Calculated properties

With r²SCAN, we obtain for orthorhombic NdPS (Pnma, orthorhombic) an energy spacing of the two uppermost valence bands of 0.00 eV.
With r²SCAN+rVV10, we obtain for monoclinic F3GeIn (P21/m, monoclinic) an energy spacing of the two uppermost valence bands of 0.00 eV.
Calculations on orthorhombic AgSeSrTe2Y (Cmcm, orthorhombic) with r²SCAN+rVV10 yield an energy spacing of the two uppermost valence bands of 0.00 eV.
Calculations on monoclinic Cl3O10Te2Y5 (C2/m, monoclinic) with r²SCAN yield an energy spacing of the two uppermost valence bands of 0.01 eV.
With r²SCAN, we obtain for UO2(SeO4) (P21/c) an energy spacing of the two uppermost valence bands of 0.00 eV.
With r²SCAN+rVV10, we obtain for C13H18ClNO2S (P-1) an energy spacing of the two uppermost valence bands of 0.02 eV.
Calculations on orthorhombic AgBiNa2 (Cmcm, orthorhombic) with r²SCAN+rVV10 yield an energy spacing of the two uppermost valence bands of 0.21 eV.
Calculations on tetragonal Ag2LiSe4V (I-42m, tetragonal) with r²SCAN+rVV10 yield an energy spacing of the two uppermost valence bands of 0.23 eV.
With r²SCAN, we obtain for orthorhombic AlO4RbSi (Pna21, orthorhombic) an energy spacing of the two uppermost valence bands of 0.00 eV.
With r²SCAN, we obtain for orthorhombic BCaErO4 (Pnma, orthorhombic) an energy spacing of the two uppermost valence bands of 0.00 eV.
With r²SCAN, we obtain for tetragonal Nb2PdRuSn2 (I-42d, tetragonal) an energy spacing of the two uppermost valence bands of 0.00 eV.
With r²SCAN+rVV10, we obtain for triclinic C11H13N3O8 (P-1, triclinic) an energy spacing of the two uppermost valence bands of 0.03 eV.
With r²SCAN, we obtain for monoclinic H2Na2Te (C2/c, monoclinic) an energy spacing of the two uppermost valence bands of 0.00 eV.
With r²SCAN+rVV10, we obtain for monoclinic C11H12O2S2 (P21, monoclinic) an energy spacing of the two uppermost valence bands of 0.00 eV.
Calculations on trigonal Ca3Sb2 (P-3m1, trigonal) with r²SCAN+rVV10 yield an energy spacing of the two uppermost valence bands of 0.89 eV.
With r²SCAN, we obtain for tetragonal AuF5Rb2 (P4/mmm, tetragonal) an energy spacing of the two uppermost valence bands of 2.05 eV.
With r²SCAN+rVV10, we obtain for monoclinic Cs3Nd2TbTe6 (C2/m, monoclinic) an energy spacing of the two uppermost valence bands of 0.00 eV.
Calculations on orthorhombic S6SrTe3 (Cmc21, orthorhombic) with r²SCAN+rVV10 yield an energy spacing of the two uppermost valence bands of 0.03 eV.
With r²SCAN+rVV10, we obtain for monoclinic C4H8N2O3 (P21, monoclinic) an energy spacing of the two uppermost valence bands of 0.00 eV.
With r²SCAN, we obtain for monoclinic BiF5Zn (C2/c, monoclinic) an energy spacing of the two uppermost valence bands of 0.13 eV.
Calculations on orthorhombic MgSe3Sr2 (Pnma, orthorhombic) with r²SCAN+rVV10 yield an energy spacing of the two uppermost valence bands of 0.05 eV.
Calculations on orthorhombic BaGeO4Sr (P212121, orthorhombic) with r²SCAN yield an energy spacing of the two uppermost valence bands of 0.00 eV.
Calculations on tetragonal CaF4Tl2 (I4/mmm, tetragonal) with r²SCAN yield an energy spacing of the two uppermost valence bands of 0.00 eV.
With r²SCAN, we obtain for orthorhombic Ag2AsBiNa4 (Amm2, orthorhombic) an energy spacing of the two uppermost valence bands of 0.12 eV.
Calculations on monoclinic Mg2NbPt3Sb3 (Cc, monoclinic) with r²SCAN yield an energy spacing of the two uppermost valence bands of 0.09 eV.
Calculations on cubic BiKNa2 (Fm-3m, cubic) with r²SCAN+rVV10 yield an energy spacing of the two uppermost valence bands of 0.00 eV.
Calculations on TlCu2TaS4 (Ama2) with r²SCAN yield an energy spacing of the two uppermost valence bands of 0.02 eV.
Calculations on Pb2SmAl3O8 (Pn-3m) with r²SCAN yield an energy spacing of the two uppermost valence bands of 0.00 eV.
Calculations on trigonal Cs2LaSe4Y (P-3m1, trigonal) with r²SCAN+rVV10 yield an energy spacing of the two uppermost valence bands of 0.00 eV.
With r²SCAN+rVV10, we obtain for monoclinic Br8RbTl3 (C2/m, monoclinic) an energy spacing of the two uppermost valence bands of 0.26 eV.
With r²SCAN+rVV10, we obtain for Ba3BiSb (P21/c) an energy spacing of the two uppermost valence bands of 0.00 eV.
With r²SCAN, we obtain for monoclinic LaNaNbO6Sc (C2/m, monoclinic) an energy spacing of the two uppermost valence bands of 0.07 eV.